Simulation summary

Ag3C6K2Rb (C2/m, #12)
functional: MACE-MPA-0 (machine-learned potential)
energy of formation: 0.27 eV/atom

C5MoSi2Ti2 (P3m1, #156), P3m1 order with 12% unlike pairs
functional: BLYP
remark: doubtful: it includes the strain energy of another functional's geometry
energy of formation: -0.12 eV/atom

ZrTiPt2Si2 (R3m)
functional: OFR2
energy of formation: -1.03 eV/atom

C10H8Cl2AgI2N2 (P-1, #2)
functional: r2SCAN+D3(BJ)-ATM
energy of formation: -0.09 eV/atom

Cs3RbS2 (P-4m2, #115)
functional: r2SCAN
energy of formation: -1.24 eV/atom

C5H5ClIP (P2_1/m, #11)
functional: PET-OMAD-S+D3(BJ) (machine-learned potential)
energy of formation: 0.03 eV/atom

CaMgO4 (P-1, #2), P-1 order with 58% unlike pairs
functional: HSE06
energy of formation: -1.85 eV/atom

NO2YZr (I2_12_12_1, #24)
functional: PBEsol
energy of formation: -2.87 eV/atom

AuBr2ClK2Rb2 (P2/m, #10)
functional: PET-OMAD-S (machine-learned potential)
energy of formation: -1.41 eV/atom

Se4TiZr (C2, #5)
functional: rVV10
energy of formation: -1.18 eV/atom

O4Pb2Zr (I4/mmm, #139)
functional: LAK
energy of formation: -2.31 eV/atom

C2Cr2Ta (R-3m, #166)
functional: r2SCAN+rVV10
remark: doubtful: it includes the strain energy of another functional's geometry
energy of formation: -0.09 eV/atom

C3Hf3N2V2 (I4/mmm, #139)
functional: SevenNet-0 (machine-learned potential)
energy of formation: -1.08 eV/atom

AgGaMg2S3Se (Cm, #8)
functional: r2SCAN
energy of formation: -1.11 eV/atom

Au2Cu7 (P-31m, #162)
functional: r2SCAN
energy of formation: 0.03 eV/atom

AsO6SbSr (P-31c, #163)
functional: LDA
remark: doubtful: it includes the strain energy of another functional's geometry
energy of formation: -2.03 eV/atom

Ca3Mg (Cmcm, #63)
functional: PBEsol
energy of formation: -0.01 eV/atom

Hf4PbSe8Te2 (P3m1, #156)
functional: HSE06
remark: doubtful: it includes the strain energy of another functional's geometry
energy of formation: -1.12 eV/atom

Ni6TaV2Zn3 (Cmmm, #65)
functional: r2SCAN+rVV10
energy of formation: -0.23 eV/atom

CdSnAs2 (cadmium tin diarsenide) (Cm, #8)
functional: HSE06
remark: doubtful: it includes the strain energy of another functional's geometry
energy of formation: -0.13 eV/atom
observed: CdSnAs2 (I-42d): formation enthalpy -60.7 kJ/mol

Ag7Ni2 (I4/mmm, #139), started as I4/mmm
functional: WC
remark: doubtful: it includes the strain energy of another functional's geometry
energy of formation: 0.14 eV/atom

Ag5Sn3 (C2/m, #12)
functional: PET-OMAD-S (machine-learned potential)
energy of formation: 0.04 eV/atom

GeHfS8Zr2 (C222, #21)
functional: MACE-MPA-0 (machine-learned potential)
energy of formation: -1.04 eV/atom

fluorite-type silicon(IV) oxide (Fm-3m, #225)
functional: HSE06+D3(BJ)
remark: doubtful: it includes the strain energy of another functional's geometry
energy of formation: -1.71 eV/atom
observed: SiO2 (crII): formation enthalpy -910.7 kJ/mol (298.15 K, crystalline, low-temperature phase)